NaAg3Te4 in Pnma | r²SCAN+rVV10 | atomic volume: 27.0 Å³ per atom
brannerite-type CdV2O6 | r²SCAN+rVV10 | formation energy from the elements: -2.34 eV per atom
Nb3Ga2 in P4/mbm, tetragonal | DFT-r2SCAN | B_0: 179 GPa
InBi in P4/nmm, tetragonal | DFT-r2SCAN | formation energy from the elements: -0.03 eV per atom
Na2TiMoO6 in R3, rhombohedral | DFT-HSE06 | clamped-ion dielectric permittivity ε(∞): 3.75 | lowest Γ-point optical vibrational wavenumber: 168 cm^-1 | highest optical phonon frequency for q → 0 including the nonanalytic term: 874 cm^-1
AgLuS2 in I4_1md, tetragonal | DFT-r2SCAN | atomic volume: 21.0 Å³ per atom
MgIrSn in P4/nmm, tetragonal | DFT-r2SCAN | formation energy from the elements: -0.39 eV per atom
beta-ZrNI | rev-vdW-DF2 | calculated band gap E_g: 0.67 eV
Zr2HS3Br3 in Cm, monoclinic | GW (G0W0@r²SCAN) | calculated band gap E_g: 3.13 eV
CsCd4As2I3 in P4_2/mmc, tetragonal | r²SCAN+rVV10 | magnetic moment: 0.00 μB per atom
ScNiP in Pnma, orthorhombic | r²SCAN+rVV10 | formation energy from the elements: -1.30 eV per atom
Sb4O5 in I-4m2 | an independent-particle absorption spectrum (r²SCAN, shifted to HSE06's gap) | optical anisotropy Δn (589 nm): 0.012 | refractive index at 589 nm: 2.27 | calculated absorption onset offset E_onset − E_g: 0.19 eV
LiMgSbO4 in Imma, orthorhombic, temperature: 300 | Boltzmann equation in PET-MAD, on a structure that the potential relaxed and DFT didn't | direction-averaged lattice thermal conductivity at 300 K from the phonon BTE with a machine-learning interatomic potential: 14.92 W m⁻¹ K⁻¹ | lattice thermal conductivity along the most conductive direction at 300 K from the Boltzmann transport equation with a machine-learned potential: 22.83 W m⁻¹ K⁻¹ | Boltzmann-transport lattice thermal conductivity κ_l along the poorest-conducting direction at 300 K from a machine-learned force field: 10.97 W m⁻¹ K⁻¹ | lattice thermal conductivity anisotropy ratio κ_max/κ_min at 300 K (BTE, machine-learned potential): 2.08 | mean lattice contribution to the thermal conductivity at 300 K with all elements monoisotopic (Boltzmann equation, machine-learnt potential): 15.22 W m⁻¹ K⁻¹ | average phonon linewidth-to-frequency ratio at 300 K from the Boltzmann transport equation with a machine-learned interatomic potential: 1.2 %
Zr2CS2 in P-3m1, trigonal | DFT-r2SCAN | magnetic moment: 0.00 μB per atom
Y2Ru2I in P63/mmc | r²SCAN+rVV10 | current spin polarization P (majority minus minority): 4 % | √⟨v_F²⟩: 3.39 10⁵ m/s | minimum plasma frequency over all directions: 1.03 eV | resistivity–mean free path product: 25.5 10⁻¹⁶ Ω m² | best-axis resistivity scaling figure of merit ρ_0 × λ: 18.1 10⁻¹⁶ Ω m² | ρ × λ (worst-case axis): 149.2 10⁻¹⁶ Ω m²
Ag2MgI4 in I-42m, tetragonal | r²SCAN+rVV10 | hydrostatic piezoelectric strain constant: 0.0 pC/N | largest shear component of the piezoelectric tensor d_ij: 32.2 pC/N | highest piezoelectric coupling k² for thickness-shear vibration: 10.2 %
K2Sc2Se3S in P21/m | perturbation theory for the dielectric response (r²SCAN) | electronic dielectric constant used for the polaron calculation: 5.69
Cu3Tl2Ga10 in I4/mmm, tetragonal | anisotropic Eliashberg theory in r²SCAN | r2SCAN superconducting critical temperature from the anisotropic Eliashberg equations: 2.7 K
La2ZnSnO6 in P21/c | DFT-r2SCAN | B_0: 155 GPa
ZrRhBe2 in Fm-3m, cubic | DFT-r2SCAN | magnetic moment: 0.00 μB per atom
K3AuPo2 in R-3c, gap: own, wavelength: 589, thickness: 500 | r²SCAN+rVV10 with independent particles and r²SCAN+rVV10's gap, where absorption reaches 1 per μm (remark: by direct transitions alone, 0.39 eV above the indirect gap) | threshold energy hν for an absorption coefficient of 1 per micron: 2.23 eV
CsLuZnSe3 in Cmcm | DD-r²SCANH with spin-orbit coupling | DD-r²SCANH direct–fundamental gap difference E_g,dir − E_g: 0.03 eV
Cu2Al2Se3S in C2 | DFT-r2SCAN | clamped-ion dielectric permittivity ε(∞): 6.71 | lowest Γ-point optical vibrational wavenumber: 66 cm^-1 | highest optical phonon frequency for q → 0 including the nonanalytic term: 447 cm^-1
Tl2BrCl in R-3m | r²SCAN+rVV10 | ρ: 6.40 g/cm^3 | energy above the convex hull of competing phases: 36 meV atom⁻¹ | energy of cohesion: 2.92 eV per atom
BaS in P6_3/mmc, hexagonal | DFT-r2SCAN | largest principal effective mass of holes: 1.77 m0 | separation ΔE between the top valence band and the next lower band at the hole band edge: 0.78 eV | smallest splitting between the lowest and next conduction bands near the conduction band minimum: 1.89 eV | minimum VB1–VB2 splitting over states near the VBM: 0.69 eV
Ca3O(OH)4 in R-3m | r²SCAN+rVV10 | magnetic moment: 0.00 μB per atom
CsV3O6(SeO3)(TeO3) in P6_3, hexagonal | DFT-PBEsol | formation energy from the elements: -1.91 eV per atom
TlSb in Fm-3m, cubic, wavelength: 633, thickness: 10 | r²SCAN, for the best-conducting or the mean polarisation | ħω_p of the lowest plasmon (most conductive polarisation or polarisation average): 12.98 eV
M'-type LuTaO4, without spin polarization | DFT-r2SCAN | formation energy from the elements: -3.52 eV per atom
CaHf2N3 in P6_3/mmc, hexagonal, wavelength: 633, thickness: 10 | PBEsol, for the best-conducting or the mean polarisation | ħω_p of the lowest plasmon (most conductive polarisation or polarisation average): 14.46 eV | photon energy for an interband contribution of 1 to the imaginary permittivity (light polarized along the best-conducting direction or polarization-averaged): 0.77 eV
AgPb2InS4 in C2/m, monoclinic | r²SCAN+rVV10 | formation energy from the elements: -0.58 eV per atom
normal spinel Mg2SnO4 in Fd-3m, cubic | DFT-r2SCAN | formation energy from the elements: -2.47 eV per atom